When Ce substituting for Ti in epsilon-Ti2N [P42/mnm] (12.5% Ce) is calculated with PBEsol, the density of states within about 0.4 eV of the Fermi level is 0.862 states/eV per atom.

When neutral $\mathrm{Va_{Sb}}$ (next to 2 Al and 4 In) in ordered In$_{0.75}$Al$_{0.25}$Sb [P-1, #2] (32-atom host supercell) is calculated with PBEsol, the density of states within about 0.4 eV of the Fermi level is 0.497 states/eV per atom.